compound & space group & system & method & remark & result & experiment \\
\hline
Nb & - & - & MS-PBEl & - & DOS within ~0.4 eV of E$_F$ 1.403 states/eV per atom & - \\
orthorhombic MoP$_2$ & Cmc2$_1$ & Pd$_{Mo}$ center, 1 in 12 & DFT-PBEsol & - & energy of substitution 2.23 eV & - \\
tetragonal Ga$_3$Mn & P4$_2$/mnm & - & PBEsol+DMFT & - & highest long-lived on-site d-electron moment in the paramagnetic (PM) phase 0.810 μ_B; largest instantaneous d-electron local moment 2.051 μ_B; quasi-particle mass in units of the bare band mass 1.860 & - \\
zinc-blende GaN & - & F$_{N}$ center, 1 in 16 & DD-PBE0 & - & calculated largest E$_g$ near the Fermi energy 2.180 eV; calculated ε(lowest unoccupied) − ε(highest occupied) 2.180 eV & undoped GaN (β, F-43m): band gap 3.23 eV (300 K, direct) \\
monoclinic SnGe$_8$Si$_3$ & Cm & neutral V$_{Si}$ center (next to 3 Ge and 1 Si), 24-atom cell & DFT-r2SCAN & doubtful: a label or description may not fit the structure that was computed & average outward relaxation of the first-neighbor shell around the defect -0.576 Å & - \\
monoclinic Sn$_3$Pt$_2$MgSr$_2$ & Cm & Bi$_{Sn}$ center (site 3 of 3), 1 in 12 & DFT-PBEsol & - & DOS within ~0.4 eV of E$_F$ 0.386 states/eV per atom & - \\
cubic CuBC$_4$N$_4$ & P$\bar{4}$3m & Cl$_{N}$ center, 1 in 16 & DFT-HSE06 & - & calculated largest E$_g$ near the Fermi energy 2.943 eV; calculated ε(lowest unoccupied) − ε(highest occupied) 2.943 eV; total spin magnetic moment of the cell 2 μ_B; maximum local spin moment 0.851 μ_B & - \\
orthorhombic ordered Ga$_{0.5}$Al$_{0.5}$Sb & C222 & Si$_{Sb}$ center, 1 in 16 & DFT-r2SCAN & - & energy of substitution 0.56 eV & - \\
tetragonal Ni$_2$B & I4/mcm & Fe$_{Ni}$ center, 1 in 16 & DFT-PBEsol & - & energy of substitution 0.24 eV & - \\
Hf3ZrS4Te4 & Pm & sheet, 1 layer & DFT (LDA) & doubtful & E$_{vac}$ − E$_F$ 5.12 eV & - \\
orthorhombic BaP$_2$O$_4$H$_4$ & Ccce & neutral H$_{i}$ center, 44-atom cell, from the pure elements & HSE06+D3(BJ) & doubtful: it includes the strain energy of another functional's geometry & formation energy E$_f$ 2.66 eV & - \\
tetragonal FeRu$_4$Hf$_3$ & P4/mmm & neutral V$_{Fe}$ center, 32-atom cell & DFT-r2SCAN & - & average outward relaxation of the first-neighbor shell around the defect -0.005 Å; maximum displacement of a host atom from its unrelaxed position 0.090 Å & - \\
orthorhombic BiWSc$_2$O$_8$ (010) surface & Cmmm & 6.9 Å film & DFT-r2SCAN & - & calculated band gap 0.00 eV & - \\
hexagonal In$_3$Au$_2$PtY$_3$ (10$\bar{1}$0) surface & P$\bar{6}$2m & 19.9 Å film & DFT-HSE06 & doubtful: it includes the strain energy of another functional's geometry & surface energy σ 1.42 J/m2 & - \\
monoclinic Al$_4$In$_3$P$_2$As$_5$ & Cm & neutral V$_{Al}$ center (site 1 of 4), 42-atom cell, from the pure elements & DFT-PBEsol & doubtful & formation energy E$_f$ 4.05 eV & - \\
MgY2Te4 & C2/m & (010) surface, 6.4 Å film & DFT-r2SCAN & - & calculated band gap 1.64 eV & - \\
monoclinic In$_3$PAsSb & Pm & - & DFT-r2SCAN & - & formation energy from the elements -0.30 eV atom⁻¹ & - \\
monoclinic Ti$_6$Hf$_2$C$_5$ & Cm & - & DFT-r2SCAN & - & DOS within ~0.4 eV of E$_F$ 0.459 states/eV per atom & - \\
orthorhombic GaCrSe$_3$ & Cmc2$_1$ & - & rev-vdW-DF2 & - & CBM effective mass 0.73 m_e & - \\
rhombohedral AlZn$_2$AgLa$_4$ (10$\bar{1}$0) surface & R$\bar{3}$m & 4.6 Å film & DFT-r2SCAN & - & avg. NN distance r$_{NN}$ 3.017 Å; vertical distance between the film's topmost and bottommost nuclei 3.368 Å; minimum distance between any two atoms 2.801 Å & - \\
In6AlPAs6 & Imm2 & neutral P interstitial, 28-atom cell & DFT-PBEsol & doubtful & total spin magnetic moment of the cell 0.315 μ_B; maximum local spin moment 0.065 μ_B & - \\
hexagonal Al$_3$FeTi$_2$ & P6$_3$/mmc & neutral Fe$_{Ti}$ center, 36-atom cell, from the pure elements & MACE-MPA-0 (machine-learned potential) & - & formation energy E$_f$ 1.25 eV & - \\
monoclinic HgSn$_2$O$_2$Cl$_2$ & C2/m & - & MACE-MPA-0 (machine-learned potential) & - & bulk modulus B$_0$ 19 GPa & - \\
CoAg3Al3 & R3m & neutral Ag vacancy (site 1 of 3), 28-atom cell, from the pure elements & DFT (LDA) & doubtful: it includes the strain energy of another functional's geometry & formation energy E$_f$ 0.93 eV & - \\